We ran r2SCAN meta-GGA on the (101) surface of Sm4TaN5 (C2/m) and found that its vacuum work function is 1.7 eV. When a (111)-oriented PdCu3Al8 surface (Pm-3m) is calculated with r2SCAN meta-GGA, the vacuum work function is 4.3 eV. We ran r2SCAN meta-GGA on a (100)-oriented ZnCrTe2 surface (I-42d) and found that its vacuum work function is 5.0 eV. In the lab, Cr2N (P-31m) shows a work function of 3.45 eV (film, 298 K, ion-plasma coating on steel, glow-discharge cleaned, contact potential difference). We ran r2SCAN meta-GGA on a (11-2) slab of chromium heminitride (Cr2N) (P2_1/c) and found that its vacuum work function is 4.6 eV. Measurements on WO2 (P21/c) find a work function of 4.95 eV. We ran r2SCAN meta-GGA on a (100)-oriented monoclinic tungsten(IV) oxide surface and found that its vacuum work function is 3.9 eV. We ran r2SCAN meta-GGA on the (211) surface of Mg5Hg2Ga (I4/mcm) and found that its vacuum work function is 3.6 eV. When a (111)-oriented Ra3Sn surface (Pnma) is calculated with r2SCAN meta-GGA, the vacuum work function is 2.2 eV. When a (10-14)-oriented HfWC2 surface (R-3m) is calculated with r2SCAN meta-GGA, the vacuum work function is 3.5 eV.